DFT results

Crystal; Space group; Theory; Result
CuIn; P6/mmm; r2SCAN meta-GGA; "α²F-weighted log-average phonon energy from r2SCAN 11.2 meV; r2SCAN-calculated λ × mean-squared phonon energy 62 meV²"
Th3ScPb3Bi; R3m; r2SCAN meta-GGA; "α²F-weighted log-average phonon energy from r2SCAN 10.7 meV; r2SCAN-calculated λ × mean-squared phonon energy 18 meV²"
Th2Pb; I4/mcm; r2SCAN meta-GGA; "α²F-weighted log-average phonon energy from r2SCAN 8.7 meV; λep⟨(ħω)²⟩ 28 meV²"
lithium palladium hydride (Li2PdH3); Immm; r2SCAN meta-GGA; "α²F-weighted log-average phonon energy from r2SCAN 39.1 meV; London magnetic penetration depth of the defect-free crystal from r2SCAN 51 nm; r2SCAN superconducting coherence length in the clean limit 43 nm; relative spread of the superconducting gap Δk across the Fermi surface in r2SCAN 108 %; r2SCAN-calculated λ × mean-squared phonon energy 3895 meV²; thermodynamic critical field Hc at 0 K 113 mT"
sodium platinum hydride (NaPtH3); Pm-3m; r2SCAN meta-GGA; "α²F-weighted log-average phonon energy from r2SCAN 99.8 meV; r2SCAN-calculated λ × mean-squared phonon energy 4697 meV²"
Th-Rh-Au compound Th2RhAu; P21/m; r2SCAN meta-GGA; "α²F-weighted log-average phonon energy from r2SCAN 7.2 meV; London magnetic penetration depth of the defect-free crystal from r2SCAN 73 nm; r2SCAN superconducting coherence length in the clean limit 413 nm; λep⟨(ħω)²⟩ 44 meV²"
LiCaPd2H6; Fm-3m; r2SCAN meta-GGA; "α²F-weighted log-average phonon energy from r2SCAN 57.2 meV; London magnetic penetration depth of the defect-free crystal from r2SCAN 39 nm; r2SCAN superconducting coherence length in the clean limit 784 nm; relative spread of the superconducting gap Δk across the Fermi surface in r2SCAN 33 %; r2SCAN-calculated λ × mean-squared phonon energy 3906 meV²; thermodynamic critical field Hc at 0 K 9 mT"
Ca-In compound CaIn2; P63/mmc; r2SCAN meta-GGA; "α²F-weighted log-average phonon energy from r2SCAN 10.7 meV; r2SCAN-calculated λ × mean-squared phonon energy 21 meV²; thermodynamic critical field Hc at 0 K 0 mT"
La-Al compound La3Al; Pm-3m; r2SCAN meta-GGA; "α²F-weighted log-average phonon energy from r2SCAN 6.3 meV; London magnetic penetration depth of the defect-free crystal from r2SCAN 95 nm; r2SCAN superconducting coherence length in the clean limit 5 nm; relative spread of the superconducting gap Δk across the Fermi surface in r2SCAN 16 %; r2SCAN-calculated λ × mean-squared phonon energy 184 meV²"
SrPtAl2; Cmcm; r2SCAN meta-GGA; "α²F-weighted log-average phonon energy from r2SCAN 16.6 meV; London magnetic penetration depth of the defect-free crystal from r2SCAN 54 nm; r2SCAN superconducting coherence length in the clean limit 3676 nm; λep⟨(ħω)²⟩ 177 meV²"
erbium niobium carbide (ErNb4C5); I4/m; r2SCAN meta-GGA; "α²F-weighted log-average phonon energy from r2SCAN 26.1 meV; London magnetic penetration depth of the defect-free crystal from r2SCAN 53 nm; r2SCAN superconducting coherence length in the clean limit 35 nm; relative spread of the superconducting gap Δk across the Fermi surface in r2SCAN 19 %; r2SCAN-calculated λ × mean-squared phonon energy 1274 meV²; depairing current density Jd of the defect-free crystal 101 MA/cm²"
sodium platinum hydride (Na2PtH5); P4/mmm; r2SCAN meta-GGA; "α²F-weighted log-average phonon energy from r2SCAN 66.5 meV; r2SCAN-calculated λ × mean-squared phonon energy 2684 meV²"
Mo-Ir compound MoIr; P4/mmm; r2SCAN meta-GGA; "α²F-weighted log-average phonon energy from r2SCAN 19.4 meV; London magnetic penetration depth of the defect-free crystal from r2SCAN 31 nm; r2SCAN superconducting coherence length in the clean limit 3120 nm; r2SCAN-calculated λ × mean-squared phonon energy 164 meV²; thermodynamic critical field Hc at 0 K 3 mT"
Ca2CuH6; I4/mmm; r2SCAN meta-GGA; "α²F-weighted log-average phonon energy from r2SCAN 57.7 meV; London magnetic penetration depth of the defect-free crystal from r2SCAN 61 nm; r2SCAN superconducting coherence length in the clean limit 47 nm; relative spread of the superconducting gap Δk across the Fermi surface in r2SCAN 82 %; r2SCAN-calculated λ × mean-squared phonon energy 4185 meV²"
barium strontium tin silicide (Ba2Sr2Sn3Si); Imm2; r2SCAN meta-GGA; "α²F-weighted log-average phonon energy from r2SCAN 11.0 meV; r2SCAN-calculated λ × mean-squared phonon energy 38 meV²"
lanthanum iridium germanide (LaIrGe); I41md; r2SCAN meta-GGA; "α²F-weighted log-average phonon energy from r2SCAN 8.9 meV; r2SCAN-calculated λ × mean-squared phonon energy 51 meV²"
strontium mercury silicide (Sr6Hg4Si); P4/mmm; r2SCAN meta-GGA; "α²F-weighted log-average phonon energy from r2SCAN 7.8 meV; λep⟨(ħω)²⟩ 40 meV²"
lanthanum scandium sulfide (LaScS2); R-3m; r2SCAN meta-GGA; "α²F-weighted log-average phonon energy from r2SCAN 17.2 meV; London magnetic penetration depth of the defect-free crystal from r2SCAN 45 nm; r2SCAN superconducting coherence length in the clean limit 1526 nm; r2SCAN-calculated λ × mean-squared phonon energy 171 meV²"
Pt-Hg-Cd compound Pt2HgCd; P4/mmm; r2SCAN meta-GGA; "α²F-weighted log-average phonon energy from r2SCAN 8.7 meV; λep⟨(ħω)²⟩ 19 meV²"
RhBe; Pm-3m; r2SCAN meta-GGA; "α²F-weighted log-average phonon energy from r2SCAN 22.5 meV; London penetration depth λL in the clean limit 26 nm; r2SCAN superconducting coherence length in the clean limit 4168 nm; r2SCAN-calculated λ × mean-squared phonon energy 308 meV²"
Ba-Hg compound BaHg; Pm-3m; r2SCAN meta-GGA; "α²F-weighted log-average phonon energy from r2SCAN 6.0 meV; London magnetic penetration depth of the defect-free crystal from r2SCAN 48 nm; r2SCAN superconducting coherence length in the clean limit 1775 nm; r2SCAN-calculated λ × mean-squared phonon energy 23 meV²; thermodynamic critical field Hc at 0 K 3 mT"
Cu-Tl-In-Ga compound CuTlInGa3; P4/nmm; r2SCAN meta-GGA; "α²F-weighted log-average phonon energy from r2SCAN 5.9 meV; London magnetic penetration depth of the defect-free crystal from r2SCAN 40 nm; r2SCAN superconducting coherence length in the clean limit 251 nm; relative spread of the superconducting gap Δk across the Fermi surface in r2SCAN 46 %; r2SCAN-calculated λ × mean-squared phonon energy 91 meV²"
iridium platinum phosphide (IrPtP); F-43m; r2SCAN meta-GGA; "α²F-weighted log-average phonon energy from r2SCAN 7.0 meV; London magnetic penetration depth of the defect-free crystal from r2SCAN 61 nm; r2SCAN superconducting coherence length in the clean limit 29 nm; relative spread of the superconducting gap Δk across the Fermi surface in r2SCAN 84 %; r2SCAN-calculated λ × mean-squared phonon energy 319 meV²"
thiospinel Co2CuS4; -; r2SCAN meta-GGA; "α²F-weighted log-average phonon energy from r2SCAN 22.0 meV; London magnetic penetration depth of the defect-free crystal from r2SCAN 95 nm; r2SCAN superconducting coherence length in the clean limit 105 nm; relative spread of the superconducting gap Δk across the Fermi surface in r2SCAN 15 %; r2SCAN-calculated λ × mean-squared phonon energy 430 meV²"
scandium lead carbide (Sc3PbC); Pm-3m; r2SCAN meta-GGA; "α²F-weighted log-average phonon energy from r2SCAN 27.7 meV; λep⟨(ħω)²⟩ 211 meV²"
Ra-Ba-Pt compound RaBaPt2; P-6m2; r2SCAN meta-GGA; "α²F-weighted log-average phonon energy from r2SCAN 7.0 meV; r2SCAN-calculated λ × mean-squared phonon energy 7 meV²"
rubidium gold telluride (Rb2Au3Te3); P-62m; r2SCAN meta-GGA; "α²F-weighted log-average phonon energy from r2SCAN 5.9 meV; r2SCAN-calculated λ × mean-squared phonon energy 31 meV²"
Ti3ON2; Immm; r2SCAN meta-GGA; "α²F-weighted log-average phonon energy from r2SCAN 25.9 meV; London penetration depth λL in the clean limit 45 nm; r2SCAN superconducting coherence length in the clean limit 19 nm; relative spread of the superconducting gap Δk across the Fermi surface in r2SCAN 85 %; r2SCAN-calculated λ × mean-squared phonon energy 1168 meV²"
D022-Ga3Ti; I4/mmm; r2SCAN meta-GGA; "α²F-weighted log-average phonon energy from r2SCAN 18.8 meV; r2SCAN-calculated λ × mean-squared phonon energy 110 meV²"
Ti-Tc compound Ti4Tc; Cmcm; r2SCAN meta-GGA; "α²F-weighted log-average phonon energy from r2SCAN 19.0 meV; London magnetic penetration depth of the defect-free crystal from r2SCAN 74 nm; r2SCAN superconducting coherence length in the clean limit 51 nm; relative spread of the superconducting gap Δk across the Fermi surface in r2SCAN 63 %; r2SCAN-calculated λ × mean-squared phonon energy 308 meV²; thermodynamic critical field Hc at 0 K 68 mT"
titanium niobium nitride (Ti4NbN5); I4/m; r2SCAN meta-GGA; "α²F-weighted log-average phonon energy from r2SCAN 28.0 meV; London penetration depth λL in the clean limit 41 nm; r2SCAN superconducting coherence length in the clean limit 32 nm; relative spread of the superconducting gap Δk across the Fermi surface in r2SCAN 69 %; r2SCAN-calculated λ × mean-squared phonon energy 1120 meV²"
Li-Au-Sn compound Li5Au8Sn3; Pm-3m; r2SCAN meta-GGA; "α²F-weighted log-average phonon energy from r2SCAN 5.8 meV; London magnetic penetration depth of the defect-free crystal from r2SCAN 41 nm; r2SCAN superconducting coherence length in the clean limit 550 nm; relative spread of the superconducting gap Δk across the Fermi surface in r2SCAN 26 %; r2SCAN-calculated λ × mean-squared phonon energy 88 meV²"